{"formula": "BaAgAu₄In₂", "sg": "R3̄m", "xc": "r²SCAN", "σ_abs/V for a small spherical nanoparticle in water at λ = 400–700 nm [μm²/μm³]": 18, "σ_abs/V for a small spherical nanoparticle in water at λ = 700–1350 nm [μm²/μm³]": 3.4}
{"formula": "ScCl3", "sg": "R-3", "xc": "r2SCAN+rVV10", "elastic stiffness C11 [GPa]": 46.3, "elastic stiffness C12 [GPa]": 18.5, "elastic stiffness C13 [GPa]": 4.0, "elastic stiffness C33 [GPa]": 23.8, "elastic stiffness C44 [GPa]": 5.5, "elastic stiffness C14 [GPa]": 0.0}
{"formula": "Ba₃Hf₂VO₉", "sg": "C2/m", "xc": "r2SCAN+U", "V_zz at the Hf nucleus [×10²¹ V/m²]": 7.35, "quadrupole asymmetry parameter for hafnium": 0.07, "magnitude of the Hf quadrupole coupling constant [MHz]": 599, "frequency of the uppermost Hf NQR line [MHz]": 128, "V_zz at the V nucleus [×10²¹ V/m²]": 4.21, "quadrupole asymmetry parameter for vanadium": 0.01}
{"formula": "CsTlCaCl₆", "sg": "P312", "xc": "r2SCAN+rVV10", "DOS effective mass m_d* of the conduction band [m0]": 1.3, "effective density of states for electrons at T = 300 K [per cm³]": 3.8e+19, "energy separation between the two lowest conduction bands [eV]": 3.84, "effective hole mass [m0]": 11, "valence band DOS mass [m0]": 17, "effective density of states in the valence band at 300 K [per cm³]": 1.8e+21}
{"formula": "Pd₆PtAg", "sg": "P4/mmm", "xc": "r²SCAN", "absolute local spin moment on Pd including SOC [μ_B]": 0.29, "absolute local spin moment on Pt including SOC [μ_B]": 0.37, "net spin magnetic moment including spin–orbit interaction [μB per formula unit]": 2.00}
{"formula": "ScMgAl4", "sg": "F-43m", "xc": "r²SCAN", "V_zz at the Sc nucleus [×10²¹ V/m²]": 0.00, "V_zz at the Mg nucleus [×10²¹ V/m²]": 0.00, "V_zz at the Al nucleus [×10²¹ V/m²]": -0.09, "quadrupole asymmetry parameter for aluminum": 0.00, "magnitude of the Al quadrupole coupling constant [MHz]": 0.334, "frequency of the uppermost Al NQR line [MHz]": 0.100}
{"formula": "SrMnNiGe2", "sg": "I-4m2", "xc": "r²SCAN", "elastic stiffness C11 [GPa]": 148, "elastic stiffness C12 [GPa]": 31.7, "elastic stiffness C13 [GPa]": 47.6, "elastic stiffness C33 [GPa]": 107, "elastic stiffness C44 [GPa]": 51.1, "elastic stiffness C66 [GPa]": 37.1}
{"formula": "MgPd₈Ga₂", "sg": "C2/m", "xc": "r²SCAN", "interband ε_2 at 0.5 eV": 66, "interband ε_2 at 0.75 eV": 40, "interband ε_2 at 1 eV": 34, "interband ε_2 at 1.25 eV": 30, "interband ε_2 at 1.5 eV": 23, "interband ε_2 at 2 eV": 17}
{"formula": "AmSi2O2N2", "sg": "P1", "xc": "r²SCAN", "average Bader volume per Am atom [Å^3]": 22.1, "average Bader volume per Si atom [Å^3]": 3.0, "average Bader volume per O atom [Å^3]": 15.3, "average Bader volume per N atom [Å^3]": 16.0}
{"formula": "LaCuGe", "sg": "P63/mmc", "xc": "r²SCAN", "shear modulus μ [GPa]": 48.7, "elastic modulus (E) [GPa]": 122, "Poisson's ratio": 0.26, "density [g cm⁻³]": 6.91, "bulk modulus (K) [GPa]": 82.0, "universal anisotropy factor A_U": 0.32}
{"formula": "BaOs2P2", "sg": "I4/mmm", "xc": "HSE", "computed electronic band gap [eV]": 0.00}
{"formula": "Sr₃PbSe₄", "sg": "Pmmm", "xc": "r2SCAN+rVV10", "m_e* [m0]": 0.23}